When La2Fe2SiGe3 [#8] is calculated with r2SCAN, the density of states within about 0.4 eV of the Fermi level is 0.541 states/eV per atom and the energy relative to the Pm order is 32.34 meV/atom.

We ran optB86b-vdW on Au8Zn2Al [C2/m] (-3% biaxial strain in the (100) plane) and found that its density of states within about 0.4 eV of the Fermi level is 0.274 states/eV per atom.

When Nb2Co4AlGa [#123] (P4/mmm ordering, 67% unlike pairs) is calculated with r2SCAN, the density of states within about 0.4 eV of the Fermi level is 0.403 states/eV per atom, the spin polarisation near the Fermi level is 82.04 %, the largest spin moment on one atom is 1.171 μB and the energy relative to the P4/mmm order with 100% unlike pairs is 164.0 meV/atom.

When Ru3Pd3Al5Sn [#35] is calculated with PBEsol, the density of states within about 0.4 eV of the Fermi level is 0.255 states/eV per atom.

When FeBi2O6 [#58] is calculated with r2SCAN, the density of states within about 0.4 eV of the Fermi level is 0.267 states/eV per atom, the spin polarisation near the Fermi level is 2.54 % and the largest spin moment on one atom is 2.275 μB.

When Ca4Al4P4CN3 [#107] (in the Ca4Fe4P4CN3 lattice) is calculated with HSE06, the density of states within about 0.4 eV of the Fermi level is 0.207 states/eV per atom.

We ran GFN1-xTB (tight binding) on TaMo4Se10 [P1] (at 4.5 GPa) and found that its density of states within about 0.4 eV of the Fermi level is 0.592 states/eV per atom.

When PdCo2PtGe2 [Amm2] (at 1.5 GPa) is calculated with vdW-DF2, the density of states within about 0.4 eV of the Fermi level is 0.689 states/eV per atom and the largest spin moment on one atom is 1.112 μB.

When NbMoCu2Al4 [#5] is calculated with PBEsol, the density of states within about 0.4 eV of the Fermi level is 0.619 states/eV per atom.

We ran vdW-DF-cx on Y3ZnGa2 [#139] (+1.5% (001) biaxial strain) and found that its density of states within about 0.4 eV of the Fermi level is 0.618 states/eV per atom.

When Au2Co2TeO6 [#12] (+3% (010) biaxial strain) is calculated with PBEsol, the density of states within about 0.4 eV of the Fermi level is 0.573 states/eV per atom, the spin polarisation near the Fermi level is -55.50 %, the largest spin moment on one atom is 2.509 μB, the energy relative to the unstrained cell is 15.81 meV/atom and the mean in-plane stress, positive in tension is 6.133 GPa.

When Hf2Zr2NbS10 [#156] is calculated with HSE06+D3(BJ), the density of states within about 0.4 eV of the Fermi level is 0.127 states/eV per atom.

When Cd4Cu2S5O [#12] (under 10 GPa pressure) is calculated with v2-sregTM, the density of states within about 0.4 eV of the Fermi level is 0.202 states/eV per atom.

We ran r2SCAN on Nb4Ga4BiSb3 [#107] and found that its density of states within about 0.4 eV of the Fermi level is 0.461 states/eV per atom.

We ran HSE06 on MnTiSb2 [#164] (up-up-down spin configuration) and found that its density of states within about 0.4 eV of the Fermi level is 0.356 states/eV per atom, its spin polarisation near the Fermi level is -4.98 % and its largest spin moment on one atom is 3.919 μB.

When Zr3TiSb4 [#164] is calculated with r2SCAN, the density of states within about 0.4 eV of the Fermi level is 0.563 states/eV per atom and the energy relative to the P3m1 order is 2.606 meV/atom.

We ran LAK on BaSr2RuSb2O6 [#156] and found that its density of states within about 0.4 eV of the Fermi level is 0.291 states/eV per atom.

When Hf8NiGe3 [#89] (+1.5% [100]/[001] shear strain) is calculated with r2SCAN, the density of states within about 0.4 eV of the Fermi level is 0.744 states/eV per atom, the energy relative to the unstrained cell is 1.046 meV/atom and the shear stress is 1.220 GPa.

We ran r2SCAN on Ni3PdPt4Ga4 [#8] (in the Ni3PdPt4Sn4 lattice) and found that its density of states within about 0.4 eV of the Fermi level is 0.694 states/eV per atom.

When Ti5TaRu6 [#65] (-1% (100) biaxial strain) is calculated with PBEsol, the density of states within about 0.4 eV of the Fermi level is 0.473 states/eV per atom, the energy relative to the unstrained cell is 4.247 meV/atom and the mean in-plane stress, positive in tension is -4.451 GPa.

When Mn2Fe4CoNi5 [Pmm2] is calculated with HSE06, the density of states within about 0.4 eV of the Fermi level is 0.378 states/eV per atom, the spin polarisation near the Fermi level is -43.62 % and the largest spin moment on one atom is 3.753 μB.

When La9Ru2Sn3 [#164] is calculated with vdW-DF-cx, the density of states within about 0.4 eV of the Fermi level is 0.830 states/eV per atom.

We ran BEEF-vdW on La2CoIr3B4C2 [#132] and found that its density of states within about 0.4 eV of the Fermi level is 0.564 states/eV per atom.

When Fe3Al2Si4 [#63] is calculated with HISS, the density of states within about 0.4 eV of the Fermi level is 0.115 states/eV per atom.

When Rh6SnPb [#12] (Cmmm-type ordering) is calculated with mBEEF, the density of states within about 0.4 eV of the Fermi level is 1.019 states/eV per atom.

We ran PBEsol on Sr2Ni2SnSi3 [#8] (uniaxially strained by +0.75% along [100]) and found that its density of states within about 0.4 eV of the Fermi level is 0.453 states/eV per atom, its energy relative to the unstrained cell is 0.326 meV/atom and its uniaxial stress, positive in tension is 0.694 GPa.

When ZrTaCoNi3 [#160] is calculated with vdW-DF3-opt2, the density of states within about 0.4 eV of the Fermi level is 1.160 states/eV per atom.

When Ga6AlN6As [#160] (under 2 GPa pressure) is calculated with PBEsol, the density of states within about 0.4 eV of the Fermi level is 0.141 states/eV per atom.

We ran revTPSS on Ti5CrMn6 [Immm] and found that its density of states within about 0.4 eV of the Fermi level is 0.971 states/eV per atom.

We ran MS-PBEl on Fe5Ga7 [#107] (in the Fe5Sn7 lattice) and found that its density of states within about 0.4 eV of the Fermi level is 0.510 states/eV per atom, its spin polarisation near the Fermi level is -25.89 % and its largest spin moment on one atom is 2.824 μB.

When Sr2Mo3O8 [#12] is calculated with r2SCAN, the density of states within about 0.4 eV of the Fermi level is 0.165 states/eV per atom.

When Mn3AuN [#115] is calculated with r2SCAN, the density of states within about 0.4 eV of the Fermi level is 0.412 states/eV per atom and the largest spin moment on one atom is 3.816 μB.